| formula | symmetry | system | theory | remark | result |
|---|---|---|---|---|---|
| InGaZnO$_4$ | P2/m, no. 10 | (Va$_{Zn}$–Mg$_{Zn}$) defect complex, Ga/Zn order: rows, net charge: -1, spin: 1/2, symmetry: ~C1 | HSE06 | this charge is never the stable one | total net spin on gallium atoms -0.01 electrons; total net spin on indium atoms 0.00 electrons; total net spin on magnesium atoms 0.00 electrons; total net spin on oxygen atoms 1.01 electrons; total net spin on zinc atoms 0.01 electrons |
| surface reaction Al(CH$_3$)$_2$Cl(a) → Al(CH$_3$)Cl(a) + CH$_3$(a) on Al-terminated θ-CuAl$_2$(001) in the presence of preadsorbed Cu (21.9 atoms nm⁻²) | - | 1.46 nm² of surface per periodic cell | rev-vdW-DF2 | this method missed its lab check on clean surfaces' barriers; the surface itself rearranges; the layer rearranges into a lower form than its reference; an adsorbed state may be short-lived; it may split as it lands; the layer has a lower arrangement that the search missed; the barrier may be too high, as the path starts above the reactants' lowest state; counts from the reactant's rearranged layer; the top may be too high, as its layer is in a higher form than the reactant's; the layer is metastable | activation energy from the adsorbed reactant 0.74 eV |
| aqueous cleavage of the Si-H bond of Si(BH3⁻)(SiH3)(OH)-H (a cluster model of silicon with boron) by F⁻ | - | associative pathway, 3 additional explicit waters, etchant concentration 1 mol/L | LC-ωPBE-D3(BJ)/SMD//B3LYP-D4 | this method missed its lab check; the change with temperature is unreliable; continuum solvation is poor at so high a charge | log10 of the Eyring rate constant per bond (s⁻¹) at 80 °C and 1 M etchant -5.9 |
| (21-34) twin boundary in WC-type WC | - | - | PBEsol + SOC + Landauer transport | the same calculation in r2SCAN missed its lab check on pure metals' clean boundaries | resistance–area product (RA) 8.19 fΩ m²; average electron reflection coefficient 68.7 %; area-normalised Landauer conductance, G/A 0.08395 ×10¹⁵ S/m² |
| methylated amorphous SiO$_2$ with 2.8 Si-CH$_3$/nm² and 1.4 OH/nm² (model of SiOCH) | - | reaction O-H* + SiH3(nBu) → O-SiH2(nBu)* + H2 (SiH3(nBu) = butylsilane), lateral cell area 1.45 nm², under 10 Pa of gas | transition-state theory on r2SCAN+rVV10 | not checked against measurements; one patch of a glass that a learned potential made; the slab may have a lower form | log10 A (s⁻¹) for desorption of the gaseous product at 250 °C 12.5; log10[k$_{des}$(product) (s⁻¹)] at 250 °C 13.0 |
| the second transition state in the aqueous cleavage of the Ge-Si bond of GeH(SiH3)2-SiH3 (a cluster model of SiGe) by F⁻ | - | 3 further explicit waters, etchant at 1 mol/L, direct path with no adduct; at this point: H transfer | B3LYP-D4/C-PCM | - | Ge–Si(leaving group) distance 4.177 angstrom; abs(ν$_{imag}$) 950 cm^-1 |
| the reaction AlH2(acac)* → AlH(acac)* + H* on Al-terminated RuAl(100) | - | acac: acetylacetonate | optB88-vdW//rev-vdW-DF2 | the same calculation in rev-vdW-DF2 missed its lab check | activation energy from the adsorbed reactant 0.58 eV; TS energy vs. gas-phase reactant -2.42 eV |
| reaction AlH(Cp)* → AlH* + (Cp)* on Al/Co-terminated CoAl(110) | - | - | RPBE//rev-vdW-DF2 | this method puts whole depositions too far uphill | reaction energy E$_{rxn}$, non-interacting separate adsorbates 0.07 eV |
| single O atom inserted into amorphous Ta$_4$N$_5$ | - | averaged over supercells, no ZPE correction | r2SCAN | not checked against measurements; a most stable site has a host atom moved to another place, and a lower one may have been missed; a lower path may have been missed; for H in metallic glasses such barriers are mostly above the measured ones; a learned potential made the glass | diffusion energy barrier 3.35 eV |
| fluorinated monoclinic HfO2(-111), with 18.3 F per nm² | - | reaction Hf(py)* + 4 F* → Hf vacancy + HfF4(py)(g) (py = pyridine) at a top Hf atom (originally bonded to already come out onto the surface, 6.3 Å from its site, and has 6 F), in a rebuilt form of the surface, 1.31 nm² cell | rev-vdW-DF2//r2SCAN+rVV10 | not checked against measurements; the surface has many rebuilt forms, and lower ones may exist; the surface is metastable, as it has a lower form | etch product desorption energy 2.65 eV |
| SiGe (space group F-43m) doped with 7.3×10²⁰ cm⁻³ Tl occupying 3.12% of the Si sublattice | - | ordered alloy, periodically repeated neutral dopants, lattice constants fixed at the undoped r2SCAN values, no SOC | HSE06 on r2SCAN geometries | not checked against measurements | VBM position above E$_F$ in the charged, jellium-compensated undoped cell with the same hole count 0.295 eV |
| added K atom in a-SiN:H (H content 20 at.%) | - | +1 charge state, Fermi level at the middle of the gap, averaged over supercells using the most stable site in each | PBEsol on r2SCAN geometries | not checked against measurements; the glass is a bond-switching model; the guest binds to a flaw of the glass in some cells | dissolution energy relative to bulk K -1.17 eV; solution energy with a gas-phase K atom as reference -2.09 eV |
| amorphous 1:3:2 indium-gallium-zinc oxide | - | 13 O atoms (those within 4 Å of the defect) at an O vacancy holding one H (charge -1; as H on metal; the missing O was bonded to 2 In, 1 Ga and 1 Zn; nearest metals In at 2.0 Å, In at 2.2 Å, Ga at 2.2 Å, Zn at 2.3 Å and Ga at 3.5 Å) | r2SCAN | not checked against measurements; a learned potential made the glass; metals trap two of the electrons, and in HSE06 such forms are almost never as stable as charge +1; without the cell's charged background, about 0.2 eV higher per unit of positive charge | mean O 1s binding energy shift in the initial-state approximation, relative to the same atoms without the defect 0.01 eV |
| single Al-for-Ir substitution 3.5 Å under the terminating Si plane of IrSi(011) | - | axis convention b < a < c | r2SCAN+rVV10 on rescaled rev-vdW-DF2 geometries | the same calculation in rev-vdW-DF2 missed its lab check on pure metals; a whole plane shifted sideways, so it may depend on the slab's size | substitution energy of Al for Ir relative to bulk Al and bulk Ir 0.33 eV |
| alpha-Si$_3$N$_4$ | - | point defect Al$_{i}$ | r2SCAN | the spin is unsure; a lower state may be missing; the guest may have taken a host atom's site | unpaired electron number in the q = +1 state 0.0; unpaired electron number in the q = 0 state 1; unpaired electron number in the q = -1 state 0.0; local magnetic moment on the Al atom in charge state 0, within its PAW sphere 0.00 μ_B |
| amorphous 2:1:1 indium-gallium-zinc oxide | - | O atom (bonded to 1 In and 2 Ga; 2.72 Å from the defect) at an O vacancy (charge 0; the missing O was bonded to 2 In and 1 Ga; nearest metals In at 1.6 Å, In at 1.8 Å, In at 2.7 Å, Ga at 2.8 Å and Ga at 3.4 Å) | r2SCAN | not checked against measurements; a learned potential made the glass; with the core hole its sign may differ | O 1s binding energy shift in the initial-state approximation, relative to the O mean in the pristine film -0.20 eV; initial-state chemical shift of the O 1s XPS binding energy from the same atom's defect-free value 0.18 eV |
| the gas-phase ion-pair formation e⁻ + TiCp(NH2) → Ti(NH2)⁺ + Cp⁻ + e⁻ | - | - | PBE0-D3(BJ)//ωB97X-D3(BJ) | not checked against measurements | thermodynamic threshold (T = 0 K) 8.86 eV |
| GaAs (F-43m) with Se on 6.25% of the As sites (1.4×10²¹ cm⁻³) | - | periodic array of neutral dopants, at the undoped r2SCAN lattice, no spin-orbit coupling | HSE06 on r2SCAN geometries | not checked against measurements | number of conduction electrons per impurity atom 1; theoretical bandgap of the undoped material 1.300 eV |
| CuAu-ordered Ga$_{0.5}$Al$_{0.5}$As | - | point defect Er$_{Ga}$, ordered compound, μ$_i$ set to the pure elements | HSE06 | the guest's 4f shell is frozen; not checked against measurements | E$_{form}$ (E$_F$ at midgap) -0.47 eV; stable charge state q at midgap E$_F$ 0.00 e; defect formation energy ΔH$_D$,q (q = 0, E$_F$ = E$_V$) -0.47 eV |
| clean Mo(110) | - | band of the up-and-down vibration of H bonded to three Mo (mixed with the in-plane vibration of H bonded to three Mo; one mode per cell) at the reacting site after the step EtSH → SEt* + H* (EtSH dissociates at a bond to H), cell covering 1.1 square nanometres | rev-vdW-DF2 | not checked against measurements; the product may have lower forms | infrared intensity I$_⊥$ (per cell, field perpendicular to the surface plane) 0.4 km/mol |
| pristine p(2×2)-reconstructed Si(100) with buckled dimers | - | surface Si atom (bonded to 3 Si, and to O of the adsorbate; 0.5 Å below the adsorbate-free surface's top heavy atom) beside intact adsorbed W(CO)6, surface coverage 0.85 nm⁻² | HSE06 ΔSCF on r2SCAN+rVV10 geometries | its lab check passed, but had no case like this; at best metastable, as a reacted form is lower | Si 2p3/2 BE (vs. E$_{vac}$ of the adsorbate-free surface, one-point calibration to experiment) 104.99 eV; E$_B$(Si 2p3/2) − E$_B$(substrate Si 2p3/2) 0.70 eV |
| clean W(110) | - | reaction Ru(EtCp)2 → C14H17Ru* + H* (by C-H scission; Ru(EtCp)2 = bis(ethylcyclopentadienyl)ruthenium) at a full inhibitor layer of (dimethylamino)trimethylsilane (bound by SiMe3(NMe2) → SiC5H14N* + ½ H2; 2.0 per nm²), less one molecule per cell,, lateral cell area 1.48 nm², under 10 Pa of gas | transition-state theory on r2SCAN+rVV10 | not checked against measurements; other bonds change too; with estimated vibrations | log10 of the site-normalized net reaction rate in s⁻¹ at 150 °C, with competing channels neglected 4.2; log10 of the site-normalized net reaction rate in s⁻¹ at 250 °C, with competing channels neglected 4.1; log10 of the site-normalized net reaction rate in s⁻¹ at 350 °C, with competing channels neglected 4.1 |
| an antiparallel bilayer of GaSe-type AlS on H-MoTe2 midway between AbA BaaB and AbA CbbC stacking | - | sites lettered from the bottom, anions in capitals, strained to a common lattice | optB86b-vdW | not checked against measurements; sensitive to the choice of valence shells | energy relative to AbA BaaB stacking 19.07 meV per unit cell; vertical distance between the nearest atomic planes of adjacent layers 3.482 angstrom |
| GaN (wurtzite), Mg content 16.7% and Si content 16.7% of cation sites | - | 0 GPa, one Ga$_{32}$Mg$_8$Si$_8$N$_{48}$ quasirandom supercell, spatially uniform +P to −P switching through P6_3/mmc | r2SCAN+rVV10 | - | V$_{TS}$ per cation 21.45 Å^3; c/a (TS) 1.367; theoretical band gap (at the transition state) 1.97 eV |
| the gas-phase dissociative ionization e⁻ + EtSH → C2H5⁺ + SH + 2 e⁻ | - | parent molecule: ethanethiol | PBE0-D3(BJ)//ωB97X-D3(BJ) | not checked against measurements | thermodynamic threshold (T = 0 K) 11.22 eV |
| the reaction CH2C(O)CHCC(C)CC* → CHC(O)CHCC(C)CC* + H* on Ru(10-11) | - | - | harmonic transition-state theory on rev-vdW-DF2 | this method missed its lab check on barriers | base-10 logarithm of the forward reaction rate constant in s⁻¹ at 200 °C 8.4; base-10 logarithm of the forward reaction rate constant in s⁻¹ at 300 °C 9.2; base-10 logarithm of the forward reaction rate constant in s⁻¹ at 400 °C 9.8; 300 °C reverse rate constant per site at unit coverages, log10(k/s⁻¹) 7.5 |
| [RuO$_2$(OH)(H$_2$O)$_2$]⁺(aq) | - | trigonal bipyramidal, spin multiplicity 1 | ωB97M-V/SMD//B3LYP-D4 with no outer waters | a closed shell was kept, though an open one is lower | Wiberg bond index (WBI) of the Ru–oxo bond 1.52; Ru–OH Wiberg bond index 0.75; minimum Ru–water Wiberg bond order 0.32; Ru–H₂O Wiberg bond order (highest value) 0.34 |
| amorphous indium gallium oxide with an atomic In:Ga ratio of 3:1 | - | O atom (bonded to 2 In and 1 Ga; 3.18 Å from the defect) at interstitial H (charge -1; as H on metal; nearest metals In at 1.7 Å, Ga at 2.3 Å, In at 3.0 Å, Ga at 3.2 Å and Ga at 3.2 Å) | r2SCAN | such values missed their lab check; a learned potential made the glass; the structure isn't a minimum in HSE06; usually not the lowest form at this charge; includes a lasting rearrangement of the glass | C_Q(¹⁷O) 2.97 MHz; quadrupole asymmetry parameter η 0.83 |
| gaseous La(iPr-fmd)⁺ | - | doublet, rearranged, cation of: (N,N'-diisopropylformamidinato)lanthanum | ωB97X-D3(BJ) | - | stockholder (Hirshfeld) charge on La 0.82 e; Hirshfeld spin population on the La atom 0.90 |
| initially bare Al(111), after adsorbing 14.5 H per nm² | - | reaction 1/2 H2(g) → H(surface), 0.83 nm² cell | rev-vdW-DF2//r2SCAN+rVV10 | r2SCAN+rVV10 missed its lab check; a rebuilt layer, which a real surface needn't reach | mean differential reaction energy over the range from zero to this coverage 0.07 eV; mean reaction energy between 10.9 nm⁻² and this coverage 0.01 eV |
| an extra Ru atom in amorphous HfAl2O5 | - | Fermi level at mid-gap | r2SCAN+rVV10 on r2SCAN geometries | not checked against measurements; a learned potential made the glass | minimum-energy charge state q 2 e |
| GaN (wurtzite), Li content 12.5% and Ta content 12.5% of cation sites | - | cell and ions relaxed to zero stress, single Ga$_{36}$Li$_6$Ta$_6$N$_{48}$ SQS cell | PBEsol | the same calculation in r2SCAN+rVV10 missed its lab check; the gap is narrow, which makes responses unsure | in-plane optical dielectric constant (perpendicular to c) 6.65; high-frequency relative permittivity ε$_∞$ along c 7.18 |